DFT (r2SCAN) predicts that Al3Mg (R-3m) has a bulk modulus B0 of 72 GPa.
DFT (PBEsol) predicts that W3Ta (P4/mmm) has a bulk modulus B0 of 295 GPa.
r²SCAN+U predicts that Sr2MoO4 (Immm) has a bulk modulus B0 of 142 GPa.
DFT (r2SCAN) gives Ta3Cr8Al (P3m1) a bulk modulus B0 of 244 GPa.
r²SCAN+U predicts that NiMg30SrO32 (P4/mmm) has a bulk modulus B0 of 162 GPa.
DFT (PBEsol) predicts that Y3AlSi5 (P-62m) has a bulk modulus B0 of 90 GPa.
DFT (r2SCAN) gives Ag3K2S2I (R-3m) a bulk modulus B0 of 11 GPa.
DFT (r2SCAN) predicts that bixbyite-type Zr2ON2 (Ibca) has a bulk modulus B0 of 216 GPa.
DFT (r2SCAN) gives Co3FeO4 (Pm-3m) a bulk modulus B0 of 194 GPa.
DFT (r2SCAN) predicts that Fe2Mn2AsSe2 (P4/nmm) has a bulk modulus B0 of 81 GPa.
DFT (r2SCAN) predicts that Ho2CsTe3 (R3m) has a bulk modulus B0 of 38 GPa.
r²SCAN+rVV10 predicts that Cu15In4CrS20 (I-4) has a bulk modulus B0 of 86 GPa.
DFT (r2SCAN) predicts that Nb4Ta2Ca3O12 (Pmm2) has a bulk modulus B0 of 169 GPa.
DFT (r2SCAN) predicts that CaMg3(CO3)4 (R32) has a bulk modulus B0 of 110 GPa.
DFT (r2SCAN) gives CaTiTa3V2Co2Ru4Sb7 (R3m) a bulk modulus B0 of 123 GPa.
DFT (r2SCAN) gives AlVO4 (Cmcm) a bulk modulus B0 of 122 GPa.